At the r2SCAN level, Sr2SnF8 (space group C2/m) shows a lowest optical phonon at the zone centre (negative if imaginary) of 92.15 cm⁻¹.
At the r2SCAN level, ordered Ge<sub>0.25</sub>Sn<sub>0.625</sub>Si<sub>0.125</sub> (space group No. 35) ((001) plane strained biaxially by +1.5%) shows a lowest optical phonon at the zone centre (negative if imaginary) of 45.25 cm⁻¹.
At the PET-OMat-S (machine-learned potential) level, CaPd<sub>3</sub>B (calcium palladium boride) (space group No. 99) (shear strain of +4.5% between the [001] and [110] directions) shows a lowest optical phonon at the zone centre (negative if imaginary) of 103.4 cm⁻¹.
At the HSEsol level, the Mg-Y-Co compound MgYCo<sub>4</sub> (space group No. 216) (remark: doubtful: the run may have ended in a false, metastable or unconverged electronic or spin state) shows a lowest optical phonon at the zone centre (negative if imaginary) of -371.4 cm⁻¹.